Calculated properties

NaTaN2 [Pmmn] / r²SCAN+rVV10 / energy relative to the most stable decomposition products 47 meV per atom
BaBi2Ru8O24 (barium bismuth ruthenium oxide) [P21/m] / r²SCAN+rVV10 (remark: with spin-orbit coupling) / energy relative to the most stable decomposition products 41 meV per atom
BeInAl2AsSe4 [P1] / r²SCAN+rVV10 / energy relative to the most stable decomposition products 31 meV per atom
Ca16Hf15TeO48 [P1] / r2SCAN / energy relative to the most stable decomposition products 28 meV per atom
Al38VN39 [P31m] / r2SCAN / energy relative to the most stable decomposition products 39 meV per atom
YZrN2 (yttrium zirconium nitride) [P4/nmm] / r2SCAN / energy relative to the most stable decomposition products 45 meV per atom / N(E_F) 0.23 per eV per atom
GaSiAs [Imm2] / r2SCAN / energy relative to the most stable decomposition products 26 meV per atom
Zr3N4 [C2/m] / r2SCAN / energy relative to the most stable decomposition products 14 meV per atom
Mg3Zn12AlOF31 [Cm] / r²SCAN+rVV10 / energy relative to the most stable decomposition products 18 meV per atom
BeCN2 [P-3c1] / r2SCAN / energy relative to the most stable decomposition products 23 meV per atom
Ba2AgPb2AsTe3 [P-6m2] / r²SCAN+rVV10 / energy relative to the most stable decomposition products 96 meV per atom
Rb-Ba-Pt compound RbBa2Pt8 [Cm] / r2SCAN / energy relative to the most stable decomposition products 58 meV per atom
ThCo3 [R-3m] / r2SCAN / energy relative to the most stable decomposition products 28 meV per atom / N(E_F) 0.63 per eV per atom
KGdH4 (potassium gadolinium hydride) [Pnma] / r2SCAN / energy relative to the most stable decomposition products 12 meV per atom
ZnMo2O4 [Pbcm] / r²SCAN+U / energy relative to the most stable decomposition products 77 meV per atom
Li6InN3 (lithium indium nitride) [C2/m] / r2SCAN / energy relative to the most stable decomposition products 7 meV per atom